Simulation summary

formula & space group & case & functional & result \\
\hline
rhombohedral RuNi & R$\bar{3}$m & - & LDA & density of states within about 0.2 eV of the Fermi level 1.280 states/eV per atom; mean Fermi velocity 3.807 10⁵ m/s \\
tetragonal Ti$_2$AgAl & I4/mmm & same cell size and shape as Ti$_2$CuAl & LDA & density of states within about 0.2 eV of the Fermi level 1.145 states/eV per atom; mean Fermi velocity 3.278 10⁵ m/s; largest spin moment on one atom 0.000 μB \\
tetragonal ZrVB$_2$ & P4/mmm & - & PW91 & density of states within about 0.2 eV of the Fermi level 0.380 states/eV per atom; mean Fermi velocity 6.179 10⁵ m/s \\
trigonal InGaNAs & P3m1 & - & r²SCAN & density of states within about 0.2 eV of the Fermi level 0.220 states/eV per atom \\